| Formula | Space group | Theory | Remark | Formation energy from the elements [eV per atom] | experiment |
|---|---|---|---|---|---|
| Ga6NiLi | #123 | DFT-PBEsol | - | -0.21 | - |
| BiFeCa2O6 | #12 | DFT-r2SCAN | not the ground state | -2.11 | - |
| CrMo4Ni | P3m1 | BEEF-vdW | doubtful: it includes the strain energy of another functional's geometry | 0.40 | - |
| Zn6BeS7 | #160 | DFT-r2SCAN | - | -0.99 | - |
| Na3VSSe3 | R3m | DFT-HSE06 | - | -1.04 | - |
| PtRu5CoW5 | #44 | DFT-PBEsol | - | 0.00 | - |
| BiGd4SbS4 | #123 | BEEF-vdW | doubtful: it includes the strain energy of another functional's geometry | -1.35 | - |
| Ni2Ir4Ti2B | #139 | DFT (LDA) | doubtful: it includes the strain energy of another functional's geometry | -0.63 | - |
| NiAu2CuSn4 | C2/m | SevenNet-l3i5 (machine-learned potential) | - | -0.17 | - |
| PdLa | #63 | MACE-MPA-0 (machine-learned potential) | - | -0.84 | formation enthalpy = -150 kJ/mol (298 K, high temperature calorimetry) |
| Zn2Hg4MgTe7 | #44 | DFT-PBEsol | - | -0.30 | - |
| Re3S4Te2 | #156 | r²SCAN+rVV10 | doubtful: it includes the strain energy of another functional's geometry | -0.16 | - |
| SnSc2Te4 | R3m | vdW-DF-cx | - | -0.95 | - |
| CaSrSb4O8 | #8 | r²SCAN+D3(BJ) | - | -2.10 | - |
| TcMgF6 | #148 | MS0 | doubtful: it includes the strain energy of another functional's geometry | -2.53 | - |
| HfTl2Br5I | #107 | r²SCAN+rVV10 | - | -1.49 | - |